DFT results

Calculations on the model's 6 Al atoms bonded to four O and one N in the amorphous Al2O3 in a stack of Al2O3-on-Al0.25Ga0.75N heterostructure with (0001) substrate orientation with PBEsol on HSE06 geometries (remark: atoms' shifts narrowly missed their lab check; one small model of the interface; the glass has partly ordered; the frozen core made Al's shifts 12% off in test molecules; includes this model's interface dipole) yield a mean initial-state ΔBE(Al 2p) relative to the Al0.25Ga0.75N interior average of 0.79 eV, a lowest initial-state Al 2p BE shift with respect to the average line position in the Al0.25Ga0.75N interior of 0.56 eV and a maximum aluminum 2p binding-energy shift neglecting final-state relaxation, relative to the Al0.25Ga0.75N-interior mean of 1.18 eV.

Calculations on the model's 26 Al atoms bonded to five O in the amorphous Al2O3 in a stack of Al2O3 film on the In-terminated InP(001) substrate with PBEsol on HSE06 geometries (remark: atoms' shifts narrowly missed their lab check; one small model of the interface; the frozen core made Al's shifts 12% off in test molecules) yield an average initial-state binding-energy shift ΔEB of the Al 2p level from its mean in the interior of the amorphous Al2O3 of 0.01 eV, a minimum initial-state ΔBE(Al 2p) vs. mean line in the a-Al2O3 interior of -0.55 eV and a highest Al 2p core-level BE shift excluding final-state effects, referenced to the mean line inside the amorphous Al2O3 of 0.57 eV.